Computed values

r2SCAN with HSE06 band edges predicts that the C_{P} defect in ordered In0.25Al0.75P (P-43m) has an acceptor level (-/0) above Ev of 0.14 eV and an acceptor level (-/0) below Ec of 2.27 eV.
DD-RSH-CAM predicts that the S_{i} defect in NdTlS2 (R-3m) (remark: further charges may be stable; 4f levels left out) has a transition level (2-/0) above Ev of 1.37 eV and a transition level (2-/0) below Ec of 1.02 eV.
HSE06 gives the N_{Te} defect in ScYRb2Te4 (P2/m) (Wyckoff position 2m (0.24, 0, 0.7)) an acceptor level (-/0) above Ev of 0.04 eV and an acceptor level (-/0) below Ec of 1.72 eV.
DD-RSH-CAM gives the H_{i} defect in NaLuS2 (sodium lutetium sulfide) (R-3m) a transition level (-/+) above Ev of 2.59 eV and a transition level (-/+) below Ec of 1.42 eV.
HSE06 predicts that the O_{i} defect in Sn9TiO20 (C2/m) has a double donor level (+/2+) above Ev of 0.10 eV, a double donor level (+/2+) below Ec of 3.16 eV, a donor level (0/+) above Ev of 0.67 eV and a donor level (0/+) below Ec of 2.60 eV.
r2SCAN+rVV10 with HSE06 band edges predicts that the Co_{Sb} defect in AgCaSbTe3 (P2_1/m) (remark: further charges may be stable) has a double acceptor level (2-/-) above Ev of 0.66 eV and a double acceptor level (2-/-) below Ec of 0.56 eV.
HSE06 gives the W_{Nb} defect in NbAgRb2S4 (Fddd) a donor level (0/+) above Ev of 1.82 eV, a donor level (0/+) below Ec of 1.31 eV, an acceptor level (-/0) above Ev of 3.06 eV and an acceptor level (-/0) below Ec of 0.07 eV.
HSE06 predicts that the Pb_{Tl} defect in Mo4Nd2TlLiO16 (C2/c) (remark: further charges may be stable; 4f levels left out) has a donor level (0/+) above Ev of 3.02 eV and a donor level (0/+) below Ec of 0.80 eV.
HSE06 predicts that the Se_{Mo} defect in ordered W0.5Mo0.5Se2 (P-6m2) (remark: further charges may be stable) has an acceptor level (-/0) above Ev of 0.67 eV and an acceptor level (-/0) below Ec of 0.75 eV.
HSE06 predicts that Ni on Mg's site in AgMgVO4 (Pnma) has an acceptor level (-/0) above Ev of 3.55 eV and an acceptor level (-/0) below Ec of 0.27 eV.
r2SCAN with HSE06 band edges gives Ho on Na's site in Rb2NaHoF6 (I4/m) (remark: further charges may be stable; 4f levels left out) a double donor level (+/2+) above Ev of 7.55 eV, a double donor level (+/2+) below Ec of 1.34 eV, a donor level (0/+) above Ev of 7.96 eV and a donor level (0/+) below Ec of 0.93 eV.
HSE06 predicts that the B_{Ge} defect in Ca7LiGe3H3 (Pnma) (on the 4c site with fractional coordinates (0.39, 0.25, 0.42)) has an acceptor level (-/0) above Ev of 0.71 eV and an acceptor level (-/0) below Ec of 0.53 eV.
DD-RSH-CAM gives the V_{Br} defect in Nb3SBr7 (P3m1) (crystallographic site 3d, (x, y, z) = (0.5, 0.5, 0.23)) a donor level (0/+) above Ev of 1.45 eV, a donor level (0/+) below Ec of 0.59 eV, an acceptor level (-/0) above Ev of 1.53 eV and an acceptor level (-/0) below Ec of 0.50 eV.
r2SCAN+rVV10 with HSE06 band edges predicts that the C_{Sb} defect in ordered Ga0.75Al0.25Sb (P-43m) has an acceptor level (-/0) above Ev of 0.02 eV and an acceptor level (-/0) below Ec of 1.04 eV.
HSE06 predicts that Ga on Zn's site in Zn2GaO2N (Cmc21) has a donor level (0/+) above Ev of 2.61 eV and a donor level (0/+) below Ec of 0.03 eV.
HSE06 gives Cl on S's site next to O on S's site in 2H-WS2 (P63/mmc) (remark: at or just beyond a band edge in HSE06) an acceptor level (-/0) above Ev of 1.55 eV and an acceptor level (-/0) below Ec of -0.04 eV.